Simulation summary

Task: estimate the HSE06 result for Li2Ag2TiS4 (I-42m).
Answer: calculated minimum vertical gap between the valence and conduction bands 2.72 eV, density 3.51 g/cm³ and E_hull (compound itself excluded from the hull) -6 meV/atom

Q: What does r2SCANh give for rhombohedral GaYO₂ (R3m, rhombohedral)?
A: The calculated band gap is 2.82 eV.

Q: What does r²SCAN give for monoclinic CoBaF₅ (P2₁, monoclinic)?
A: The E_f is -3.11 eV atom⁻¹.

Q: What does r2SCAN+rVV10 give for HfTe3 (P21/m)?
A: The E_f is -0.73 eV atom⁻¹.

Task: estimate the r²SCAN result for triclinic AuCuLi₂O₄ (P1̄, triclinic).
Answer: density 6.59 g/cm³, E_hull (compound itself excluded from the hull) 53 meV/atom and energy of cohesion 3.83 eV atom⁻¹

Task: estimate the r2SCAN+rVV10 result for trigonal Mg₅O₄F₂ (P3̄m1, trigonal).
Answer: net magnetic moment μ 0.00 Bohr magnetons per atom

Task: estimate the r2SCAN+rVV10 result for CsHgF (P4/nmm).
Answer: E_f -1.85 eV atom⁻¹

Task: estimate the r²SCAN result for orthorhombic BaSiH₂ (Pnma, orthorhombic).
Answer: volume 18.6 Å³ per atom

Task: estimate the r²SCAN result for orthorhombic SnCaSr (Pnma, orthorhombic).
Answer: density 3.90 g/cm³, E_hull (compound itself excluded from the hull) -48 meV/atom and energy of cohesion 3.19 eV atom⁻¹

Q: What does r2SCAN+rVV10 give for tetragonal AuRbCl₂ (I4/mcm, tetragonal)?
A: The density is 5.10 g/cm³, the E_hull (compound itself excluded from the hull) is 37 meV/atom and the energy of cohesion is 3.14 eV atom⁻¹.

In experiments on PtO2 (phase not stated), the formation enthalpy is -134 kJ/mol, or -0.464 eV/atom (298 K).
Q: What does RPBE give for alpha-PtO2 (P-3m1) (compare: structure)?
A: The volume calculated with the RPBE functional is 16.50 Å³ per atom and the RPBE enthalpy of formation ΔHf at 0 K is -0.368 eV atom⁻¹.

Task: estimate the r2SCAN+U, with Eu²⁺ and U = 5 eV result for tetragonal BeEuSiO₄ (I4̄, tetragonal).
Answer: bottom of the unoccupied 4f states (r2SCAN+U) 12.9 eV and highest filled 4f level in r2SCAN+U 2.4 eV

Q: What does r2SCAN+U give for rhombohedral Na₃Ni₄B₄O₁₂ (R3, rhombohedral)?
A: The shear modulus is 27 GPa and the Young's modulus of elasticity is 70 GPa.

Task: estimate the r²SCAN result for Heusler Cu2ZrAl (Fm-3m).
Answer: E_f -0.40 eV atom⁻¹

Q: What does r²SCAN give for Na3LaAl2P4 (P2/c)?
A: The volume is 22.4 Å³ per atom.

Task: estimate the r2SCAN+rVV10 result for BaTaO2F3 (P21).
Answer: shear modulus 15 GPa and Young's modulus of elasticity 41 GPa

Task: estimate the r2SCAN+U+rVV10 result for triclinic CrLuF₅ (P1̄, triclinic).
Answer: net magnetic moment μ 0.00 Bohr magnetons per atom

Q: What does r²SCAN give for rhombohedral Pb₂SrTeO₆ (R3̄, rhombohedral)?
A: The net magnetic moment μ is 0.00 Bohr magnetons per atom.

Task: estimate the r²SCAN result for Gd2Re2Ge2C (C2/m).
Answer: net magnetic moment μ 0.00 Bohr magnetons per atom

Q: What does HSE06 give for tetragonal AuCsF₂ (I4/mcm, tetragonal)?
A: The net magnetic moment μ is 0.00 Bohr magnetons per atom.

Q: What does r²SCAN give for hexagonal ZrLa₃Sb₅ (P6₃/mcm, hexagonal)?
A: The shear modulus is 34 GPa and the Young's modulus of elasticity is 87 GPa.

Task: estimate the r²SCAN result for hexagonal Ir₂RuB₂ (P6₃/mmc, hexagonal).
Answer: volume 11.2 Å³ per atom

Task: estimate the r2SCAN+U result for triclinic TiCuF₆ (P1̄, triclinic).
Answer: E_f -2.95 eV atom⁻¹

Q: What does PBE give for tetragonal NaB₃S (P4/mbm, tetragonal)?
A: The volume is 13.5 Å³ per atom.